First-principles data

crystal	system	functional	remark	result
transition state 1 in the aqueous-phase Si–O scission of the SiO2 model cluster Si(OH)2F-OSi(OH)3 by HF	6 further explicit waters, etchant at 1 mol/L, associative path; at this point: Si-F forms	B3LYP-D4/C-PCM	-	Si-O distance (bond to the leaving group) 1.620 Å; magnitude of the imaginary frequency 180 cm-1; Si-F distance (forming bond) 2.211 Å; angle between the forming bond and the bond to the leaving group 84 degrees
the second intermediate in the aqueous cleavage of the Ti-O bond of Ti(OH)F2-OTi(OH)3 (a cluster model of TiO2) by H3PO4	3 further explicit waters, etchant at 1 mol/L, a path on which the metal first binds the new group; at this point: with the bond whole and a new group other than water on the metal	ωB97M-V/SMD//B3LYP-D4	-	Ti-O Wiberg bond order (bond to the leaving group) 0.99; intrinsic atomic orbital charge on the central Ti 1.55 e; intrinsic atomic orbital charge on the leaving O -0.65 e
Hf0.25Zr0.75O2:Sc (Pca2₁, 12.5% cation-site substitution, 3.12% of O sites vacant for charge balance)	stress-free, one quasi-random Zr21Hf7Sc4O62 cell, uniform polarization reversal with oxygen crossing the cation planes, through Pbcm	r2SCAN+rVV10	this method missed its lab check; real films switch at far lower fields	intrinsic coercive field from the path's steepest slope (forward) 17.8 MV/cm; intrinsic coercive field from the path's steepest slope (backward) 18.7 MV/cm
aqueous conversion of [Pb(C2H5O7P2)(H2O)3]⁻ (roughly square pyramidal, singlet, ligand bound by 2 phosphoryl O, protonated at alcohol O and phosphoryl O) to [Pb(C2H5O7P2)(H2O)]⁻ (seesaw, singlet, ligand bound by 3 phosphoryl O, protonated at alcohol O and phosphoryl O)	balanced by liquid water; ligand, in any protonation state: 1-hydroxyethane-1,1-diphosphonate	r2SCAN-D4/SMD//B3LYP-D4 with no outer waters	not checked against measurements	standard Gibbs energy change at 25 °C -20.0 kJ/mol
reaction Ni(iPr-dad)2* → Ni(CH3CH(CH3)NCHCHNC(CH3)CH3)(iPr-dad)* + H* on Ni/Si-terminated NiSi(111) precovered with 2.6 Si per nm²	1.54 nm² cell, iPr-dad: 1,4-diisopropyl-1,4-diazabutadiene	optB88-vdW//rev-vdW-DF2	the same calculation in rev-vdW-DF2 missed its lab check on clean surfaces' barriers; DFT didn't follow the whole path; it binds differently on the clean surface	energy of the transition state less that on the clean surface, both relative to the gas 0.04 eV
amorphous gallium zinc oxide with an atomic Ga:Zn ratio of 2:1	Zn atom (neighbours O at 1.87, 1.92, 1.94 and 2.46 Å; nearest metal Ga at 2.82 Å; 2.81 Å from the defect) at interstitial H (charge +1; as a hydroxyl; nearest metals Ga at 2.3 Å, Ga at 2.5 Å, Ga at 2.5 Å, Ga at 2.7 Å and Zn at 2.8 Å)	r2SCAN	not checked against measurements; a learned potential made the glass; includes a lasting rearrangement of the glass; without the cell's charged background, about 0.2 eV higher per unit of positive charge; with the core hole its sign may differ	initial-state Zn 1s binding-energy shift (relative to its element's mean in the defect-free film) 0.76 eV; initial-state Zn 1s binding-energy shift (relative to the same atom without the defect) 0.62 eV
unsupported 8-cation-layer HfO2 (011) slab cleaved from the monoclinic P21/c phase	with 1 × (3 O replaced by 2 N) on each face per 37 Å² cell	r2SCAN+rVV10	not checked against measurements; the k-mesh can miss a band edge	electron affinity (from the bulk band edge, mean of both faces) 0.79 eV
amorphous oxide with a metal composition of In:Ga:Zn = 2:1:1	O atom (neighbours Ga at 1.86 Å (which has 4 O), In at 2.25 Å (4 O), Zn at 2.25 Å (4 O), In at 2.29 Å (6 O); 2.45 Å from the defect) at an O vacancy (charge 0; the missing O was bonded to 1 In, 1 Ga and 1 Zn; nearest metals Ga at 1.5 Å, In at 1.7 Å, Zn at 2.0 Å, Ga at 3.1 Å and Zn at 3.5 Å)	LAK with a full core hole on r2SCAN geometries	such values missed their lab check; a learned potential made the glass	shift of the onset of the O K-edge absorption (relative to the same atom without the defect) -0.05 eV; shift of the centroid of the O K-edge absorption (relative to the same atom without the defect) -0.04 eV
zinc blende Si0.5Ge0.5	rhenium replacing silicon (ReSi), an ordered alloy, in its lowest form at each charge	DD-r2SCAN	not checked against measurements	relaxation volume (charge 0) 3.5 Å³; slope of the formation energy with tensile biaxial strain in the (001) plane (charge 0, minimum over orientations) -32 meV/%; slope of the formation energy with tensile biaxial strain in the (001) plane (charge 0, maximum over orientations) -9 meV/%; slope of the formation energy with tensile strain under uniaxial stress along [110] (charge 0, minimum over orientations) -15 meV/%; slope of the formation energy with tensile strain under uniaxial stress along [110] (charge 0, maximum over orientations) -5 meV/%
bare buckled-dimer Ge(100)-p(2×2) surface	band of the antisymmetric C-H stretch of CH2 bonded to C and N (the higher in wavenumber of 2 such; 2 modes per cell) at the reacting site after the step Hf(NEtMe)4 → Hf(NEtMe)3* + NEtMe*, 1.3 nm² cell	rev-vdW-DF2	not checked against measurements; the product may have lower forms	infrared intensity (per cell, field normal to the surface) 2.0 km/mol
4H-SiC	complex of a carbon-on-silicon antisite defect and nitrogen replacing carbon (CSi–NC), 4H polytype, charge 0, Cs symmetry, atom: the defect's C, with 3 C as neighbours	r2SCAN	-	on-site force constant (stiffest axis, with all other atoms held) 27.4 eV/Å²; on-site force constant (middle axis, with all other atoms held) 27.3 eV/Å²; on-site force constant (softest axis, with all other atoms held) 9.91 eV/Å²
fully strained Al0.25Ga0.75N epilayer on GaN(0001)	N vacancy (charge -1; 1.0 Å into the Al0.25Ga0.75N from the interface at the Ga face (0001) of GaN; nearest its centre are Ga at 1.8 Å, Ga at 1.8 Å and Ga at 1.8 Å) in a stack	PBEsol on HSE06 geometries	atoms' shifts narrowly missed their lab check; one small model of the interface; the alloy is an ordered stand-in	initial-state N 1s binding-energy shift caused by the defect (mean over 4 atoms 3.3 Å from the defect's centre, the higher in value of 2 sorts there) -0.49 eV